First-principles data

With r²SCANh, we obtain for monoclinic AgCrGeS4 (space group Pm) a r²SCANh bandgap Eg of 1.00 eV and a r²SCANh direct–fundamental gap difference of 0.61 eV.
Calculations on triclinic ClO4SSb (space group P-1) with r²SCAN+rVV10 yield a ¹²¹Sb quadrupole coupling constant of 16.67 mm/s.
Calculations on cubic perovskite cesium tin trichloride with r²SCAN yield an optical dielectric constant of 5.19.
Calculations on cubic FeGaRh2 (space group Fm-3m) with GGA-PBE yield a volume per atom of 14 A^3/atom.